a collision-limit estimate on ωB97M-V//PBE0-D3(BJ) run on the gas-phase reaction [GaMe2I]2 → 2 GaMe2I (remark: not checked against measurements) finished: log10 k_∞ (s⁻¹), upper bound, 200 °C = 8.7, log10 k_∞ (s⁻¹), upper bound, 300 °C = 10.4, log10 k_∞ (s⁻¹), upper bound, 400 °C = 11.6
a collision-limit estimate on PBE0-D3(BJ) run on gas-phase reaction AlMe2(SiH3) → AlMe2 + SiH3 (remark: not checked against measurements) finished: log10 k_∞ (s⁻¹), upper bound, 200 °C = -14.5, log10 k_∞ (s⁻¹), upper bound, 300 °C = -9.0, log10 k_∞ (s⁻¹), upper bound, 400 °C = -5.2
a collision-limit estimate on ωB97M-V//PBE0-D3(BJ) run on gas-phase reaction Si(OMe)3(OCH2CF3) → Si(OMe)3 + OCH2CF3 (remark: not checked against measurements) finished: log10 k_∞ (s⁻¹), upper bound, 200 °C = -38.4, log10 k_∞ (s⁻¹), upper bound, 300 °C = -28.1, log10 k_∞ (s⁻¹), upper bound, 400 °C = -20.9
a collision-limit estimate on r²SCAN-D4//PBE0-D3(BJ) run on gas-phase reaction BiCl2(OMe) → BiCl2 + OMe (remark: not checked against measurements) finished: log10 k_∞ (s⁻¹), upper bound, 200 °C = -7.8, log10 k_∞ (s⁻¹), upper bound, 300 °C = -3.2, log10 k_∞ (s⁻¹), upper bound, 400 °C = 0.0
a collision-limit estimate on CCSD(T)//PBE0-D3(BJ) run on gas-phase reaction SiMe3(CH2SiMe3) → SiMe3 + CH2SiMe3 (remark: not checked against measurements) finished: log10 k_∞ (s⁻¹), upper bound, 200 °C = -21.6, log10 k_∞ (s⁻¹), upper bound, 300 °C = -14.2, log10 k_∞ (s⁻¹), upper bound, 400 °C = -9.1
a collision-limit estimate on PBE0-D3(BJ) run on the gas-phase reaction [ZnCl(NEt2)]2 → 2 ZnCl(NEt2) (remark: not checked against measurements) finished: log10 k_∞ (s⁻¹), upper bound, 200 °C = 1.5, log10 k_∞ (s⁻¹), upper bound, 300 °C = 4.7, log10 k_∞ (s⁻¹), upper bound, 400 °C = 6.9
a collision-limit estimate on ωB97M(2)//PBE0-D3(BJ) run on gas-phase reaction [InEt]2 → 2 InEt (remark: not checked against measurements; at the collision or kT/h limit) finished: log10 k_∞ (s⁻¹), upper bound, 200 °C = 13.0, log10 k_∞ (s⁻¹), upper bound, 300 °C = 13.1
a collision-limit estimate on ωB97M(2)//PBE0-D3(BJ) run on gas-phase reaction Ni(CO)4 → Ni(CO)3 + CO (remark: not checked against measurements) finished: log10 k_∞ (s⁻¹), upper bound, 200 °C = 1.0, log10 k_∞ (s⁻¹), upper bound, 300 °C = 4.0, log10 k_∞ (s⁻¹), upper bound, 400 °C = 6.1
a collision-limit estimate on r²SCAN-D4//PBE0-D3(BJ) run on gas-phase reaction Te(NHMe)2 → Te(NHMe) + NHMe (remark: not checked against measurements) finished: log10 k_∞ (s⁻¹), upper bound, 200 °C = -0.4, log10 k_∞ (s⁻¹), upper bound, 300 °C = 3.0, log10 k_∞ (s⁻¹), upper bound, 400 °C = 5.4
a collision-limit estimate on ωB97M-V//PBE0-D3(BJ) run on gas-phase reaction Mo(OH)4 → Mo(OH)3 + OH (remark: not checked against measurements) finished: log10 k_∞ (s⁻¹), upper bound, 200 °C = -21.1, log10 k_∞ (s⁻¹), upper bound, 300 °C = -14.3, log10 k_∞ (s⁻¹), upper bound, 400 °C = -9.6
a collision-limit estimate on r²SCAN-D4//PBE0-D3(BJ) run on gas-phase reaction La(acnac)3 → La(acnac)2 + acnac, acnac: 4-methylamino-3-penten-2-onato (remark: not checked against measurements; the functionals disagree widely) finished: log10 k_∞ (s⁻¹), upper bound, 200 °C = -25.9, log10 k_∞ (s⁻¹), upper bound, 300 °C = -17.7, log10 k_∞ (s⁻¹), upper bound, 400 °C = -12.0
a collision-limit estimate on PBE0-D3(BJ) run on gas-phase reaction InMe2F → InMeF + Me (remark: not checked against measurements) finished: log10 k_∞ (s⁻¹), upper bound, 200 °C = -9.7, log10 k_∞ (s⁻¹), upper bound, 300 °C = -4.8, log10 k_∞ (s⁻¹), upper bound, 400 °C = -1.4
a collision-limit estimate on r²SCAN-D4//PBE0-D3(BJ) run on gas-phase reaction Ru(CO)4(py) → Ru(CO)4 + pyridine, py: pyridine (remark: not checked against measurements) finished: log10 k_∞ (s⁻¹), upper bound, 200 °C = 5.6, log10 k_∞ (s⁻¹), upper bound, 300 °C = 7.9, log10 k_∞ (s⁻¹), upper bound, 400 °C = 9.4
a collision-limit estimate on CCSD(T)//PBE0-D3(BJ) run on the gas-phase reaction SbCl3(NH3) → SbCl3 + NH3 (remark: not checked against measurements) finished: log10 k_∞ (s⁻¹), upper bound, 200 °C = 12.4
a collision-limit estimate on CCSD(T)//PBE0-D3(BJ) run on gas-phase reaction Ga(iBu)3 → Ga(iBu)2 + iBu (remark: not checked against measurements) finished: log10 k_∞ (s⁻¹), upper bound, 200 °C = -12.6, log10 k_∞ (s⁻¹), upper bound, 300 °C = -6.6, log10 k_∞ (s⁻¹), upper bound, 400 °C = -2.4
a collision-limit estimate on PBE0-D3(BJ) run on the gas-phase reaction BH2Ph → BH2 + Ph (remark: not checked against measurements) finished: log10 k_∞ (s⁻¹), upper bound, 200 °C = -35.7, log10 k_∞ (s⁻¹), upper bound, 300 °C = -26.2, log10 k_∞ (s⁻¹), upper bound, 400 °C = -19.6